compound & space group & case & method & remark & result \\
\hline
(010)-oriented TiTaAl$_{2}$C$_{4}$ surface & C2/m & 7.7 Å thick film & DFT-LDA & doubtful: it includes the strain energy of another functional's geometry & surface energy per unit area 3.1 J m-2 \\
Nb$_{2}$Ni$_{3}$Al & P6$_{3}$/mmc & - & DFT (PBEsol) & - & bulk modulus 206 GPa \\
BaCu & R-3m & - & HSE06 hybrid DFT & doubtful: the average over energy may be far from the value at the Fermi level itself, and can even change the other way & density of electronic states g(E) within roughly 0.4 eV on either side of the Fermi level 0.638 states/eV per atom \\
Ba$_{4}$Bi$_{2}$O & P2$_{1}$/m & - & HSE06 hybrid DFT & - & theoretical largest eigenvalue gap in the neighborhood of the Fermi level 0.950 eV; theoretical energy gap between occupied and unoccupied states 0.950 eV \\
Ti2TaCo3 & Imma & - & r2SCAN meta-GGA & - & volume 13 Å3/atom \\
Sr3Ca3Sn2Si & P-62c & - & HSE06 hybrid DFT & doubtful: it includes the strain energy of another functional's geometry & E$_{mix}$ (ref. SrCaSn and SrCaSi, both P-62m) 3.377 meV per atom \\
GdTlSe$_{2}$ & R-3m & Tl-site Hg, 1 of 7 replaced & DFT (PBEsol) & doubtful & total magnetization of the cell 49 Bohr magnetons; max. atomic spin moment m$_{s}$ 6.936 Bohr magnetons \\
La$_{2}$Ir$_{3}$RhSi$_{4}$ & C222 & Si-site In (next to 4 Ir and 1 Si), 1 of 12 replaced & HSE06 hybrid DFT & - & ΔE$_{sub}$ 2.0 eV \\
TaMoSe$_{4}$ & Pm & nanosheet, N = 2 layers & optPBE-vdW & - & density of electronic states g(E) within roughly 0.2 eV on either side of the Fermi level 0.568 states/eV per atom \\
Ta$_{2}$Ni$_{3}$Rh & Amm2 & - & RPA@r2SCAN & doubtful: it includes the strain energy of another functional's geometry & E$_{mix}$ (ref. TaRh$_{2}$ and TaNi$_{2}$, both Immm) -8.540 meV per atom \\
RuPt2Ni2Al5 & P4mm & - & AM05 & - & density of electronic states g(E) within roughly 0.4 eV on either side of the Fermi level 0.394 states/eV per atom \\
Ge$_{4}$SeTe$_{3}$ & Cm & neutral missing Te atom (site 2 of 2), 24-atom host supercell, chemical potentials taken from the elemental phases & r2SCAN meta-GGA & - & ΔE$_{f}$ 1.8 eV \\
(11-20)-oriented Ga$_{5}$N$_{2}$As$_{2}$Sb surface & R3m & 7.4 Å thick film & HSE06 hybrid DFT & - & ionisation energy 5.2 eV \\
HfZr$_{4}$TiN$_{6}$ & Pm & neutral missing Zr atom (site 4 of 4), calculated in a cell of 24 atoms & r2SCAN meta-GGA & - & density of electronic states g(E) within roughly 0.4 eV on either side of the Fermi level 0.298 states/eV per atom \\
AuAl & P-31m & - & OFR2 & - & density of electronic states g(E) within roughly 0.4 eV on either side of the Fermi level 0.205 states/eV per atom \\
RhPd$_{2}$In$_{4}$ & I4/mmm & neutral Pd-on-In antisite, 28-atom host supercell, chemical potentials taken from the elemental phases & DFT (PBEsol) & - & ΔE$_{f}$ 0.0 eV \\
Sr$_{2}$MnReSi$_{2}$ & P-4m2 & - & r2SCAN meta-GGA & - & longitudinal sound velocity v$_{l}$ (polycrystalline) 3.343 km s⁻¹; S-wave velocity of the polycrystalline material 2.132 km s⁻¹; Debye temperature derived from elastic moduli 238.0 K \\
alpha-Bi$_{2}$Se$_{3}$ & - & Bi-site K, 1 of 14 replaced & HSE06+D3(BJ) & doubtful: it includes the strain energy of another functional's geometry & ΔE$_{sub}$ 0.5 eV \\
CaLaCuGa & F-43m & - & DFT (PBEsol) & - & density of electronic states g(E) within roughly 0.2 eV on either side of the Fermi level 0.675 states/eV per atom; average Fermi velocity 4.433 10⁵ m/s; arithmetic mean of the Voigt and Reuss shear moduli 26.27 GPa; Young's modulus (Voigt–Reuss–Hill average) 67.64 GPa; second-order elastic constant C$_{11}$ 77.27 GPa; second-order elastic constant C$_{12}$ 40.87 GPa \\
TlCdSb & - & (010)-cut slab, around 10 angstroms thick, outermost thallium swapped out for mercury & DFT (PBEsol) & - & nearest-neighbor distance averaged over all atoms 2.912 Å; geometric thickness (center to center of the outermost atoms) 7.685 Å; distance from a substituent to the closest unsubstituted atom of the slab 3.010 Å \\
WAs$_{2}$ & C2/m & W-site Ta, dopant: Ta, 16.7% & r2SCAN meta-GGA & - & density of electronic states g(E) within roughly 0.4 eV on either side of the Fermi level 0.400 states/eV per atom \\
TbH$_{2}$O$_{2}$Cl & P2$_{1}$/m & - & HSE03 & not the ground state & theoretical energy band gap 4.9 eV \\
Pt2AgGa2 & P4/mbm & neutral Pt vacancy, 30-atom cell & r2SCAN meta-GGA & - & average outward movement of the atoms coordinating the defect site -0.084 Å; maximum atomic displacement in the host lattice 0.192 Å \\
PdN$_{2}$O$_{6}$ & P2$_{1}$/c & nanosheet, 1-layer & optB88-vdW & - & reciprocal of the direction-averaged inverse hole effective mass 3.201 m_0 \\